Simulation summary

Al(111) with one Al atom 4.7 Å below the surface replaced by Mn by r2SCAN+rVV10 on rescaled rev-vdW-DF2 geometries (remark: the same calculation in rev-vdW-DF2 missed its lab check on pure metals) -> substitution energy E_sub (references: gas-phase Mn atom, bulk solid Al) -3.98 eV
amorphous SiO2, reaction Si-O + NH3 → Si-NH2 + H-O of one molecule with one Si-O bond, at one 1.63 Å bond picked for a low transition state, with the attacked Si bonded to 4 O, and the leaving O to 2 Si at an angle of 143° to the bond by r2SCAN on r2SCAN+rVV10 geometries (remark: barely checked against measurements; a learned potential made the glass; probably about 0.2 eV too low, to judge by coupled cluster on molecules) -> transition state energy ETS (referenced to the free gas and pristine glass) 0.60 eV
lone gold adatom on suspended monolayer 1H-MoSe2 with one Mo and three of its coordinating Se atoms missing, cut from the upper surface, at the transition state for passing through by r2SCAN+rVV10 -> atom height above the monolayer mid-plane -1.40 Å, Bader charge on the Au atom -0.23 e, site-projected moment of Au (Hirshfeld scheme) 0.08 Bohr magnetons, total magnetic moment 1 Bohr magnetons, shortest Au-Se distance 2.58 Å, shortest Au-Mo distance 2.71 Å
Si(CH3)3 adsorbed on Ni(111) by RPBE//rev-vdW-DF2 (remark: the same calculation in rev-vdW-DF2 missed its lab check) -> energy of formation from CH4(g), SiH4(g) and H2(g) 1.09 eV
a-In2O3 with interstitial O, mean over sites by HSE06 (relaxed in HSE06) (remark: a learned potential made the glass; not checked against measurements, and a related check on crystals missed) -> effective electron correlation energy (U) -0.73 eV
Si(111), with one OH on each top Si atom, reaction O-H* + SiMe3(NMe2) → O-SiMe3* + HNMe2 (first ligand exchange), 1.15 nm² cell by RPBE//r2SCAN+rVV10 (remark: not checked against measurements) -> adsorption energy before reaction, E(adsorbed) − E(separated) 0.17 eV, E(separated products) − E(separated reactants) -0.38 eV, energy change from separated reactants to products still adsorbed on the surface -0.21 eV, energy required to desorb the gaseous product -0.17 eV
Gd,Ga-codoped m-Hf0.5Zr0.5O2 (P21/c), 6.25% Gd and 6.25% Ga per cation site, compensating V_O on 3.12% of O sites, stress-free, one quasi-random Hf14Zr14Gd2Ga2O62 cell by r²SCAN (remark: not checked against measurements) -> direction-averaged optical permittivity 4.58
reaction TaF5(g) + SiH2Cl2(g) → Ta(SiHCl2)F4(g) + HF(g) by ωB97X-D3(BJ) -> entropy change from separated reactants to the transition state on the singlet potential energy surface at 298 K and 1 bar -166.9 J/(mol K), ZPE(TS) − ΣZPE(isolated reactants) for the singlet path -0.4 kJ/mol
In-Ga-Zn oxide (amorphous, 1:1:4 metal atomic ratio), 84 O atoms, defect-free, quenched sample 4 by HSE06 on r2SCAN geometries (remark: such values missed their lab check; a learned potential made the glass) -> average absolute nuclear quadrupole coupling constant C_Q of ¹⁷O across all sites 3.20 MHz, site-averaged magnitude of the ¹⁷O NMR quadrupolar coupling C_Q (23 sites with 3 metal atoms in the first coordination shell) 4.82 MHz, site-averaged magnitude of the ¹⁷O NMR quadrupolar coupling C_Q (61 sites with 4 metal atoms in the first coordination shell) 2.59 MHz
amorphous In-Ga-Zn oxide (In:Ga:Zn = 2:2:1), O atom (bonded to 2 In and 1 Ga; 2.69 Å from the defect) at interstitial H (charge -1; as a hydroxyl; nearest metals Zn at 2.5 Å, Ga at 2.5 Å, In at 2.7 Å, Ga at 2.8 Å and Ga at 2.8 Å) by r²SCAN (remark: such values missed their lab check; a learned potential made the glass; metals trap two of the electrons, and in HSE06 such forms are almost never as stable as charge +1) -> ¹⁷O quadrupole coupling constant (C_Q) 5.66 MHz, EFG tensor asymmetry 0.21
B20 CoSi(001) / about 10 Å of melt-quenched TaN / B20 CoSi(001) junction, the lowest in energy of 3 small samples, listed from the bottom up, close-packed rows parallel by GGA-PBEsol (remark: the same calculation in r2SCAN missed its lab check; a learned potential made the glass) -> lowest unrelaxed work of separation among the cuts 4.75 J m-2, W_sep (relaxed) at the weakest rigid cut 4.11 J m-2, rigid work of separation (between the lower CoSi and the TaN) 4.57 J/m², rigid work of separation (between the TaN and the upper CoSi) 4.85 J/m²
amorphous In-Ga-Zn oxide (In:Ga:Zn = 1:4:1), Ga atom (bonded to 4 O at 1.86 to 1.90 Å) (the lower in coupling of 2 such), defect-free, quenched sample 1 by r²SCAN (remark: such values missed their lab check; a learned potential made the glass) -> ⁷¹Ga quadrupole coupling constant (C_Q) -9.3 MHz, EFG tensor asymmetry 0.56
gas-phase reaction CuCp + H2O → Cu(OH) + CpH by transition-state theory on PBE0-D3(BJ) (remark: not checked against measurements; the saddle lies below the separated products; the barrier from the reactants' complex may be much higher) -> base-10 logarithm of the per-molecule reaction rate in s⁻¹ at 200 °C and p(co-reactant) = 100 Pa 0.5, base-10 logarithm of the per-molecule reaction rate in s⁻¹ at 300 °C and p(co-reactant) = 100 Pa 1.7, base-10 logarithm of the per-molecule reaction rate in s⁻¹ at 400 °C and p(co-reactant) = 100 Pa 2.6
near-interface regular In–O bond, a-HfO2 on a-In2O3, 0.5 Å into the amorphous In2O3 from interface 1, total charge 0, reaction: among the atoms of In-O + H2, a step that breaks In-O, In-O, In-O, In-O, In-O, In-O and H-H and forms In-O, In-O, In-O, In-H, In-H, In-O, In-O, In-O and O-H by RPBE (remark: one path at one site in one model; not checked against measurements) -> relative energy of the initial state (zero: separated neutral site and H2 gas molecule) 1.55 eV, energy of the final state with respect to the neutral site plus free H2 1.24 eV
vacuum-separated HfO2 (001) slab containing 6 cation planes and constructed from the antipolar orthorhombic structure (space group Pbca), indexed on a 10.0 × 5.2 × 5.0 Å cell, in-plane lattice relaxed, with areas as cut, bare by r2SCAN+rVV10 (remark: the same calculation in HSE06 missed its lab check; the k-mesh can miss a band edge) -> ionization energy (IE) from the bulk VBM to the mean vacuum level of the two faces 7.87 eV
bulk Ge (Fd-3m) containing In_Ge defects at a site fraction of 0.781% (3.4×10²⁰ cm⁻³), periodic array of neutral dopants, at the undoped r2SCAN lattice, no spin-orbit coupling, conduction band edge taken at L by LAK on r2SCAN geometries (remark: not checked against measurements) -> free holes per dopant 1
O-precovered Ru(0001) (θ = 0.25 ML, hcp hollows, 2×2 structure), RuO4 adsorbed, 1.01 nm² cell by transition-state theory on rev-vdW-DF2//r2SCAN+rVV10 (remark: not checked against measurements; a lower, reacted state exists) -> Arrhenius Ea for molecular desorption at 250 °C 3.05 eV, log10 k_des (k_des in s⁻¹) for desorption of the intact molecule at 150 °C -19.3, log10 k_des (k_des in s⁻¹) for desorption of the intact molecule at 250 °C -12.3, log10 k_des (k_des in s⁻¹) for desorption of the intact molecule at 350 °C -7.6, log10 k_des (k_des in s⁻¹) for desorption of the intact molecule at 450 °C -4.2
diamond-cubic Ge in Fd-3m, Se on Ge's site, charge +1, 1 unpaired electron, no free-carrier scattering, 1e20 defects/cm³ by HSE06 (partly with r2SCAN force constants) + T-matrix and Boltzmann transport (remark: the same calculation in r2SCAN missed its lab check on dopants that give free carriers; leaves out scattering by the defect's spin or reorientation; from a small supercell, whose images affect the defect strongly) -> LTC at 300 K with a 20 nm boundary MFP 7.08 W/mK, LTC at 300 K with a 100 nm boundary MFP 13.4 W/mK, LTC at 300 K with a 1000 nm boundary MFP 21.7 W/mK
bare α-Al2O3(0001), Si atom (bonded to 4 Cl) of intact adsorbed SiCl4, coverage 0.73 per nm² by HSE06 ΔSCF on r2SCAN+rVV10 geometries (remark: its lab check passed, but had no case like this; at best metastable, as a reacted form is lower) -> Si 2p3/2 BE (vs. E_vac of the adsorbate-free surface, one-point calibration to experiment) 110.00 eV
β-Si3N4 in P63/m, no. 176, Re on the Si site, in its lowest form at each charge by DD-r2SCAN (remark: not checked against measurements) -> relaxation volume for q = +1, EF at the VBM 7.2 Å³, relaxation volume of the defect with charge +1, electron chemical potential at the CBM 9.4 Å³
Mo(110) under a methylated silica monolayer that faces it with 2 metal-bound oxygens and 2 hydroxyl groups per Si8O12 cell, a model of a low-k dielectric by r2SCAN+rVV10 (remark: not checked against measurements; an idealized interface) -> energy gained as the hydroxylated monolayer bonds to the metal and releases H2 (positive if favorable) 0.803 J/m²
Si0.5Ge0.5(100)-(2×1), with one Cl on each dimer atom, etch step (*Si)GeCl3 → *SiCl + GeCl2(g) (GeCl2 leaving; once the site has reacted with 2 HCl), at the Ge that starts bonded to Cl at 2.15, Cl at 2.16, Cl at 2.16 and Si at 2.45 Å, whose 2.16 Å bond breaks, whose 2.45 Å bond breaks, 1.22 nm² cell by r2SCAN+rVV10 (remark: includes the strain of a crowded layer; one random arrangement of the alloy) -> zero-point correction to the activation barrier -0.03 eV
oxygen vacancy in amorphous In–Ga–Zn–O (In:Ga:Zn = 4:1:1), 174-atom sample no. 7 by DD-PBE0 (remark: a learned potential made the glass; not checked against measurements) -> percolation threshold energy for long-range hopping above the most stable site, charge state +2 1.45 eV
gaseous AsMe2(SMe), name: (methanethiolato)dimethylarsine by r2SCAN-D4//ωB97X-D3(BJ) (remark: not checked against measurements; the ion is at best metastable) -> adiabatic electron affinity (EA_a) -0.08 eV, vertical detachment energy of the anion 1.02 eV